HSE gives Br on As's site in InAl3As4 (P-43m) (an ordered alloy) a distance from the Br atom to its nearest neighbour, Al (charge +2) of 2.74 Å, a displacement of the Br atom from the lattice site (charge +2) of 0.03 Å, a distance from the Br atom to its nearest neighbour, Al (charge 0) of 2.47 Å and a displacement of the Br atom from the lattice site (charge 0) of 0.98 Å. HSE gives Br incorporated on the F sublattice (Br_{F}) in alpha-aluminum trifluoride a distance from the Br atom to its nearest neighbour, Al (charge 0) of 2.28 Å and a displacement of the Br atom from the lattice site (charge 0) of 0.75 Å.